First-principles data

Task: estimate the optB88-vdW//rev-vdW-DF2 result for SiH2Cl2 adsorbed on Co/Si-terminated CoSi(100) precovered with 8.5 Cl per nm² (1.17 nm² cell) (remark: a rough estimate, and no saddle).
Answer: E_pen through the adlayer (relative to the gas phase) 0.95 eV